First-principles data

With r2SCAN+SOC, we obtain for a Pt atom occupying an Au lattice site (PtAu) (next to 10 Au and 2 Ni) in cubic NiAu$_{7}$ (Fm$\bar{3}$m) (1 in 28) a substitution energy of 0.00 eV. Calculations on a Ni atom occupying a Pd lattice site (Ni$_\text{Pd}$) in tetragonal Nb$_{6}$VPd (I4/mmm) (1 in 4) with DFT (PBEsol) yield a substitution energy of 0.45 eV. Calculations on a N atom occupying an O lattice site (NO) in trigonal Ag$_{5}$Pb$_{2}$O$_{6}$ (P$\bar{3}$1m) (1 in 12) with revTPSS (remark: doubtful: it includes the strain energy of another functional's geometry) yield a substitution energy of 3.11 eV. With DFT (r2SCAN), we obtain for a Mn atom occupying a Pt lattice site (MnPt) in L12 PtCu$_{3}$ (1 in 8) a substitution energy of 0.37 eV. Calculations on Ga substituting for In (site 1 of 6) in In6AlP6As (R3m) (1 in 18) with DFT (r2SCAN) yield a substitution energy of -0.18 eV. With hybrid DFT (HSE06), we obtain for Ca substituting for Nb (3-fold site) in Ba5Nb4O15 (P-3m1) (1 in 4) a substitution energy of 7.63 eV. Calculations on Sb substituting for Ge (6-fold site) in BaGe7P12 (R-3) (1 in 14) with DFT (PBEsol) yield a substitution energy of 0.76 eV. Calculations on Ag substituting for Hg (site 2 of 4) in Hg8STe7 (Fmm2) (1 in 16) with r2SCAN+rVV10 (remark: doubtful: it includes the strain energy of another functional's geometry) yield a substitution energy of 0.47 eV. With DFT (PBEsol), we obtain for Mo substituting for Ti in TiIrRhIn (I-4m2) (1 in 8) a substitution energy of 2.50 eV. Calculations on In substituting for Ti in TiSe2 (C2/m) (1 in 12) with HSE06+D3(BJ) (remark: doubtful: it includes the strain energy of another functional's geometry) yield a substitution energy of 3.21 eV. Calculations on a Sb atom occupying a Mg lattice site (SbMg) (site 2 of 2) in orthorhombic Mg$_{6}$CdZnO$_{8}$ (Cmmm) (1 in 12) with DFT (PBEsol) yield a substitution energy of 6.79 eV. With SevenNet-0 (machine-learned potential), we obtain for a Se atom occupying a Te lattice site (SeTe) in rhombohedral Y$_{2}$BiTe (R$\bar{3}$m) (1 in 7) a substitution energy of -0.76 eV. Calculations on Zr substituting for Ca in CaCu4In (F-43m) (1 in 4) with DFT (r2SCAN) yield a substitution energy of -0.32 eV. With PET-OMat-S (machine-learned potential), we obtain for I substituting for Te in Cu2CdSnSe2Te2 (Fmm2) (1 in 8) a substitution energy of 0.16 eV. With BLYP, we obtain for N substituting for O (next to 2 Ti) in Sr3NbTi2O9 (P-3m1) (1 in 27) (remark: doubtful: it includes the strain energy of another functional's geometry) a substitution energy of 3.09 eV. With DFT (PBEsol), we obtain for a Cl atom occupying a Te lattice site (ClTe) (site 3 of 7) in monoclinic Cd$_{2}$Hg$_{3}$Zn$_{2}$Te$_{7}$ (Cm) (1 in 21) (remark: doubtful) a substitution energy of 0.18 eV.